{"compound": "Ba2Mg3In5", "space_group": "P-4m2", "method": "r2SCAN", "mean net atomic charge of Ba from Bader analysis [e]": 1.20, "mean net atomic charge of Mg from Bader analysis [e]": 0.66, "mean net atomic charge of In from Bader analysis [e]": -0.88}
{"compound": "rhombohedral Bi6In8Ca", "space_group": "R-3", "method": "r²SCAN+rVV10", "mean net atomic charge of Ca from Bader analysis [e]": 1.40, "mean net atomic charge of In from Bader analysis [e]": 0.26, "mean net atomic charge of Bi from Bader analysis [e]": -0.58}
{"compound": "monoclinic GaBa6I5", "space_group": "C2/m", "method": "r²SCAN+rVV10", "mean net atomic charge of Ba from Bader analysis [e]": 1.19, "mean net atomic charge of Ga from Bader analysis [e]": -2.28, "mean net atomic charge of I from Bader analysis [e]": -0.97}
{"compound": "Pd2PtCu", "space_group": "Cmcm", "method": "r2SCAN", "mean net atomic charge of Pd from Bader analysis [e]": -0.04, "mean net atomic charge of Pt from Bader analysis [e]": -0.23, "mean net atomic charge of Cu from Bader analysis [e]": 0.31}
{"compound": "Mg5CuAg4", "space_group": "P4/mmm", "method": "r2SCAN", "mean net atomic charge of Mg from Bader analysis [e]": 1.55, "mean net atomic charge of Cu from Bader analysis [e]": -1.61, "mean net atomic charge of Ag from Bader analysis [e]": -1.54}
{"compound": "CsTm2Cu3Se5", "space_group": "Cmcm", "method": "r2SCAN", "mean net atomic charge of Cs from Bader analysis [e]": 0.78, "mean net atomic charge of Tm from Bader analysis [e]": 1.88, "mean net atomic charge of Cu from Bader analysis [e]": 0.37, "mean net atomic charge of Se from Bader analysis [e]": -1.13}
{"compound": "Pd12Cu6Ge", "space_group": "R-3", "method": "r2SCAN", "mean net atomic charge of Pd from Bader analysis [e]": -0.17, "mean net atomic charge of Cu from Bader analysis [e]": 0.25, "mean net atomic charge of Ge from Bader analysis [e]": 0.51}
{"compound": "triclinic AuPd8Si2", "space_group": "P1", "method": "r2SCAN", "mean net atomic charge of Pd from Bader analysis [e]": -0.23, "mean net atomic charge of Au from Bader analysis [e]": -0.20, "mean net atomic charge of Si from Bader analysis [e]": 1.02}
{"compound": "cubic Ru3ZrC", "space_group": "Pm-3m", "method": "r2SCAN", "mean net atomic charge of Zr from Bader analysis [e]": 1.76, "mean net atomic charge of Ru from Bader analysis [e]": -0.24, "mean net atomic charge of C from Bader analysis [e]": -1.03}
{"compound": "cubic Al4Ni13Y6", "space_group": "Im-3m", "method": "r2SCAN", "mean net atomic charge of Y from Bader analysis [e]": 1.59, "mean net atomic charge of Ni from Bader analysis [e]": -1.14, "mean net atomic charge of Al from Bader analysis [e]": 1.31}
{"compound": "monoclinic TaBaRbSe4", "space_group": "P21/m", "method": "r²SCAN+rVV10", "mean net atomic charge of Rb from Bader analysis [e]": 0.83, "mean net atomic charge of Ba from Bader analysis [e]": 1.47, "mean net atomic charge of Ta from Bader analysis [e]": 1.80, "mean net atomic charge of Se from Bader analysis [e]": -1.02}
{"compound": "triclinic C30H28N2S16", "space_group": "P-1", "method": "r²SCAN+rVV10", "mean net atomic charge of C from Bader analysis [e]": -0.08, "mean net atomic charge of H from Bader analysis [e]": 0.07, "mean net atomic charge of N from Bader analysis [e]": -1.29, "mean net atomic charge of S from Bader analysis [e]": 0.20}
{"compound": "orthorhombic Mn3Mo3B8", "space_group": "Pmm2", "method": "r2SCAN", "mean net atomic charge of Mo from Bader analysis [e]": 0.96, "mean net atomic charge of Mn from Bader analysis [e]": 0.73, "mean net atomic charge of B from Bader analysis [e]": -0.63}
{"compound": "monoclinic C8H6N2O3", "space_group": "P21/c", "method": "r²SCAN+rVV10", "mean net atomic charge of C from Bader analysis [e]": 0.37, "mean net atomic charge of H from Bader analysis [e]": 0.34, "mean net atomic charge of O from Bader analysis [e]": -1.05, "mean net atomic charge of N from Bader analysis [e]": -0.94}
{"compound": "Sr2AgAl3", "space_group": "Cm", "method": "r2SCAN", "mean net atomic charge of Sr from Bader analysis [e]": 1.30, "mean net atomic charge of Ag from Bader analysis [e]": -1.27, "mean net atomic charge of Al from Bader analysis [e]": -0.45}
{"compound": "LaScO3", "space_group": "P63/mmc", "method": "r2SCAN", "mean net atomic charge of La from Bader analysis [e]": 2.14, "mean net atomic charge of Sc from Bader analysis [e]": 2.08, "mean net atomic charge of O from Bader analysis [e]": -1.40}
{"compound": "monoclinic Er2HoCs3S6", "space_group": "C2/m", "method": "r²SCAN+rVV10", "mean net atomic charge of Cs from Bader analysis [e]": 0.78, "mean net atomic charge of Ho from Bader analysis [e]": 1.98, "mean net atomic charge of Er from Bader analysis [e]": 1.98, "mean net atomic charge of S from Bader analysis [e]": -1.38}
{"compound": "monoclinic Bi2CuSe4O12", "space_group": "P21/c", "method": "r²SCAN+U", "mean net atomic charge of Bi from Bader analysis [e]": 2.10, "mean net atomic charge of Cu from Bader analysis [e]": 1.28, "mean net atomic charge of Se from Bader analysis [e]": 2.06, "mean net atomic charge of O from Bader analysis [e]": -1.14}
{"compound": "tetragonal AgTlSeO4", "space_group": "I-4", "method": "r2SCAN", "mean net atomic charge of Tl from Bader analysis [e]": 0.81, "mean net atomic charge of Ag from Bader analysis [e]": 0.72, "mean net atomic charge of Se from Bader analysis [e]": 2.90, "mean net atomic charge of O from Bader analysis [e]": -1.11}
{"compound": "monoclinic PdMnSb6", "space_group": "C2/m", "method": "r²SCAN+rVV10", "mean net atomic charge of Mn from Bader analysis [e]": 0.53, "mean net atomic charge of Pd from Bader analysis [e]": -0.52, "mean net atomic charge of Sb from Bader analysis [e]": 0.00}
{"compound": "C8H17N5O5Zn", "space_group": "C2", "method": "r²SCAN+rVV10", "mean net atomic charge of Zn from Bader analysis [e]": 1.35, "mean net atomic charge of C from Bader analysis [e]": 0.47, "mean net atomic charge of O from Bader analysis [e]": -1.27, "mean net atomic charge of N from Bader analysis [e]": -0.60, "mean net atomic charge of H from Bader analysis [e]": 0.25}
{"compound": "trigonal GaHgRbF6", "space_group": "P312", "method": "r2SCAN", "mean net atomic charge of Rb from Bader analysis [e]": 0.94, "mean net atomic charge of Hg from Bader analysis [e]": 1.34, "mean net atomic charge of Ga from Bader analysis [e]": 2.19, "mean net atomic charge of F from Bader analysis [e]": -0.74}
{"compound": "orthorhombic In2La5Ge", "space_group": "Pbam", "method": "r2SCAN", "mean net atomic charge of La from Bader analysis [e]": 1.04, "mean net atomic charge of In from Bader analysis [e]": -1.65, "mean net atomic charge of Ge from Bader analysis [e]": -1.92}
{"compound": "rhombohedral ZrSc2S", "space_group": "R3m", "method": "r2SCAN", "mean net atomic charge of Sc from Bader analysis [e]": 1.27, "mean net atomic charge of Zr from Bader analysis [e]": -0.84, "mean net atomic charge of S from Bader analysis [e]": -1.59}